Calculated properties

We ran DFT (PBEsol) on a single O adatom on V(110) and found that its nearest-neighbour distance to V at the saddle point for the most facile hop is 1.81 Å, its adatom height at the transition state of the easiest hop, relative to the clean surface's outermost atom is 1.21 Å, its Bader charge at the transition state for the most favourable hop is -1.10 e and its magnitude of the adatom's Hirshfeld spin moment at the transition state of the lowest-barrier hop is 0.00 μB.